## KSr2BiO5 (Immm)
HSE results
lattice constant a: 4.199 Å
lattice constant b: 6.243 Å
lattice constant c: 11.59 Å
density: 5.501 g/cm³
mean distance to the nearest neighbour: 2.272 Å
mean distance from Sr to its 7 nearest neighbours: 2.606 Å

## La₁₄InSn (P4/mmm), neutral La monovacancy (V_La) (site 1 of 5), 32-atom cell, from the pure elements
GGA-PBEsol results
formation energy: 1.50 eV